DFT results

Na2SnGeF4Br2 in Pm
functional: hybrid DFT (HSE06)
remark: doubtful: the cell and its end members may not have kept one structure
energy of mixing from NaSnF2Br and NaGeF2Br in the P21/m structure: 1.787 meV/atom